{"compound": "alpha-TiP (Ti(HPO4)2·H2O)", "method": "r2SCAN+rVV10", "E_f [eV per atom]": -2.1}
{"compound": "rubidium lithium yttrium oxide RbLiY2O4", "space_group": "Cmcm", "method": "r2SCAN", "E_f [eV per atom]": -3.1}